Task: estimate the B2GP-PLYP-D3(BJ)//ωB97X-D3(BJ) result for gaseous SbH2(NiPr2) (name: (diisopropylamido)dihydridoantimony) (remark: not checked against measurements; the ion is at best metastable).
Answer: adiabatic ionization potential 7.17 eV, adiabatic electron affinity -0.29 eV and anion vertical electron detachment energy (VEDE) 1.06 eV

Q: What does ωB97M-V//ωB97X-D3(BJ) give for gaseous PMe(tBu) (name: (tert-butyl)(methyl)phosphorus) (remark: not checked against measurements)?
A: The adiabatic ionization potential is 7.17 eV.

Q: What does PBE0-D3(BJ)//ωB97X-D3(BJ) give for gaseous MnCp(CO)2(NCMe) (name: (acetonitrile)dicarbonyl(cyclopentadienyl)manganese) (remark: not checked against measurements; the double hybrid and the other functionals disagree)?
A: The adiabatic ionization potential is 6.14 eV.

Q: What does PBE0-D3(BJ)//ωB97X-D3(BJ) give for gaseous WCl5(OSiMe3) (name: pentachloro(trimethylsiloxo)tungsten) (remark: not checked against measurements; the ion is at best metastable)?
A: The adiabatic ionization potential is 9.31 eV.

Q: What does ωB97M-V//ωB97X-D3(BJ) give for gaseous WF5(NiPr2) (name: (diisopropylamido)pentafluorotungsten) (remark: not checked against measurements; the ion is at best metastable)?
A: The adiabatic ionization potential is 8.87 eV.

Q: What does ωB97M-V//ωB97X-D3(BJ) give for gaseous PtCpMe2 (name: (cyclopentadienyl)dimethylplatinum) (remark: not checked against measurements)?
A: The adiabatic ionization potential is 6.99 eV.

Q: What does r2SCAN-D4//ωB97X-D3(BJ) give for gaseous SeCl(NMe2) (name: chloro(dimethylamido)selenium) (remark: not checked against measurements; the ion is at best metastable)?
A: The adiabatic ionization potential is 7.95 eV.

Task: estimate the B2GP-PLYP-D3(BJ)//ωB97X-D3(BJ) result for gaseous Ni(OH)(iPr-amd) (name: (N,N'-diisopropylacetamidinato)(hydroxo)nickel) (remark: not checked against measurements; a ground state's spin is unsure).
Answer: adiabatic ionization potential 7.39 eV

Task: estimate the ωB97M-V//ωB97X-D3(BJ) result for gaseous SbH2(NEt2) (name: (diethylamido)dihydridoantimony) (remark: not checked against measurements; the ion is at best metastable).
Answer: adiabatic ionization potential 7.38 eV, adiabatic electron affinity -0.24 eV and anion vertical electron detachment energy (VEDE) 1.12 eV

Task: estimate the ωB97M-V//ωB97X-D3(BJ) result for gaseous Ti(CF3)4 (name: tetrakis(trifluoromethyl)titanium) (remark: not checked against measurements; DFT may falsely share the charge between the ion's pieces).
Answer: AIE (cation is a loosely bound fragment complex) 4.04 eV

Task: estimate the PBE0-D3(BJ)//ωB97X-D3(BJ) result for gaseous PMe2(tBu) (name: (tert-butyl)dimethylphosphine) (remark: not checked against measurements).
Answer: adiabatic ionization potential 7.30 eV

Q: What does r2SCAN-D4//ωB97X-D3(BJ) give for gaseous BMe2(CH2Ph) (name: (benzyl)dimethylborane)?
A: The adiabatic ionization potential is 7.98 eV.

Task: estimate the CCSD(T)//ωB97X-D3(BJ) result for gaseous FeCp(OH) (name: (cyclopentadienyl)(hydroxo)iron) (remark: not checked against measurements; a ground state's spin is unsure).
Answer: adiabatic ionization potential 7.93 eV

Task: estimate the CCSD(T)//ωB97X-D3(BJ) result for gaseous TeH(NiPr2) (name: (diisopropylamido)hydridotellurium) (remark: not checked against measurements; the ion is at best metastable).
Answer: adiabatic ionization potential 7.15 eV

Q: What does ωB97M-V//ωB97X-D3(BJ) give for gaseous Mg(Me-amd) (name: (N,N'-dimethylacetamidinato)magnesium) (remark: not checked against measurements)?
A: The adiabatic ionization potential is 5.67 eV.

Task: estimate the r2SCAN-D4//ωB97X-D3(BJ) result for gaseous BH(tBu)2 (name: bis(tert-butyl)borane).
Answer: adiabatic ionization potential 8.41 eV

Q: What does PBE0-D3(BJ)//ωB97X-D3(BJ) give for gaseous Cr(C6H6)(CO)3 (name: (benzene)tricarbonylchromium) (remark: not checked against measurements; the double hybrid and the other functionals disagree)?
A: The adiabatic ionization potential is 7.04 eV.

Task: estimate the ωB97M-V//ωB97X-D3(BJ) result for gaseous YCpBr (name: bromo(cyclopentadienyl)yttrium) (remark: not checked against measurements).
Answer: adiabatic ionization potential 5.56 eV